DFT results

Within vdW-DF-cx, YScIn$_2$N$_4$ (Cm) ([001]–[010] shear strain: +3%) is found to have a conduction-band effective mass of 0.15 m_e.
K$_3$AgCr$_2$O$_8$ (P-3m1) ([0001]–[1-100] shear strain: +3.38%) was studied in DFT-PBE (remark: doubtful), where its conduction-band effective mass equals 6.67 m_e.
Mg2Zn3S4Se (R3m) (+4.5% uniaxial strain along [11-20]) was studied in DFT-PBE, where its conduction-band effective mass equals 0.18 m_e.
Within revPBE+D3(BJ), Rb$_2$Te (P6$_3$/mmc) (at p = 4.5 GPa) is found to have a conduction-band effective mass of 0.26 m_e.
rock-salt AgCl (Fm-3m) was studied in rSCAN, where its conduction-band effective mass equals 0.28 m_e. Experiment gives AgCl (Fm-3m) an electron mass of 0.43 m_e (polaron mass, cyclotron resonance).
Within WC, PbSrTi$_2$O$_6$ (P4mm) (remark: doubtful) is found to have a conduction-band effective mass of 0.60 m_e.
ordered Sn$_{0.25}$Si$_{0.75}$O$_2$ (P2/m) was studied in DFT-PBEsol, where its conduction-band effective mass equals 0.41 m_e.
Mn2SiMoO7 (Cm) was studied in PBEsol+U, where its conduction-band effective mass equals 2.16 m_e.
Within DFT-PBE, ordered Ge$_{0.8}$Si$_{0.2}$ (C2/m) (biaxially strained by -0.8% in the (100) plane) (remark: doubtful: the gap is so narrow that the bands may be inverted) is found to have a conduction-band effective mass of 0.12 m_e.
ordered Mg$_{0.5}$Zn$_{0.5}$F$_2$ (Cmmm) was studied in DFT-PBE, where its conduction-band effective mass equals 0.51 m_e.
Within r2SCAN+rVV10, a sheet of Bi5SbTe9 (-0.5% biaxial strain in its plane) is found to have a conduction-band effective mass of 0.11 m_e.
ZrSi$_2$O$_6$ (C2) (-1% strain applied along the [100] axis) was studied in RPBE (remark: doubtful), where its conduction-band effective mass equals 3.73 m_e.
ordered SrZr$_{0.5}$Ti$_{0.5}$O$_3$ (Pmm2) was studied in DFT-r2SCAN, where its conduction-band effective mass equals 1.91 m_e.
Within GLLB-SC, TiGe2O6 (C2) is found to have a conduction-band effective mass of 1.37 m_e.
Within GFN1-xTB (tight binding), ordered W$_{0.75}$Mo$_{0.25}$Se$_2$ (Pmm2) (-0.8% strain applied along the [100] axis) is found to have a conduction-band effective mass of 0.65 m_e.
Within WC, an isolated sheet of GeS (using the GeSe cell parameters) is found to have a conduction-band effective mass of 0.28 m_e.
Within DFT-r2SCAN, ordered Sn$_{0.375}$Si$_{0.625}$ (P-43m) (at p = 2 GPa) (remark: doubtful) is found to have a conduction-band effective mass of 0.30 m_e.
YNbO$_4$ (P-4m2) (at p = 15 GPa) was studied in DFT-PBEsol (remark: doubtful), where its conduction-band effective mass equals 0.56 m_e.
hexagonal GeO$_2$ (biaxially strained by -2% in the (10-10) plane) was studied in DFT-PBE, where its conduction-band effective mass equals 0.42 m_e.
GaAl7P8 (Pm) (+2% uniaxial strain along [010], other dimensions held) was studied in DFT-r2SCAN, where its conduction-band effective mass equals 0.32 m_e.
K$_2$N$_2$O$_3$S$_3$ (Pm) was studied in revPBE, where its conduction-band effective mass equals 1.36 m_e.
ordered K$_{0.5}$Li$_{0.5}$S (P3m1) was studied in DFT-r2SCAN, where its conduction-band effective mass equals 0.64 m_e.
CdMg4O5 (I-4m2) was studied in DFT-r2SCAN, where its conduction-band effective mass equals 0.41 m_e.
Within DFT-PBE, Pb$_3$Zr$_2$TiO$_9$ (Amm2) (remark: doubtful) is found to have a conduction-band effective mass of 1.34 m_e.
ordered K$_{0.5}$Na$_{0.5}$ZnF$_3$ (Fm-3m) (-3% strain applied along the [001] axis) was studied in DFT-PBE, where its conduction-band effective mass equals 0.45 m_e.
Within DFT-PBEsol, TiO$_2$-B (-1.5% strain applied along the [010] axis) is found to have a conduction-band effective mass of 1.91 m_e. Experimentally, unstrained TiO2 (anatase, I41/amd) has an electron mass of 1 m_e (single crystal).
CdBe4S5 (R3m) was studied in mBJ, where its conduction-band effective mass equals 0.95 m_e.
Within DFT-PBEsol, AgCuO (Cmme) (remark: doubtful: the gap is so narrow that the bands may be inverted) is found to have a conduction-band effective mass of 0.73 m_e.
Within vdW-DF, ordered W$_{0.5}$Mo$_{0.5}$S$_2$ (P-6m2) is found to have a conduction-band effective mass of 0.74 m_e.
Within r2SCAN+D3(BJ), 2H-WS$_2$ (P6$_3$/mmc) (-2.25% strain applied along the [11-20] axis) (remark: doubtful) is found to have a conduction-band effective mass of 0.52 m_e.
Al$_2$GeSiO$_7$ (Cm) (biaxially strained by +1% in the (001) plane) was studied in DFT-PBE, where its conduction-band effective mass equals 0.44 m_e.
Pb$_3$SeO$_6$ (Cmcm) (at p = 3 GPa) was studied in rVV10, where its conduction-band effective mass equals 0.48 m_e.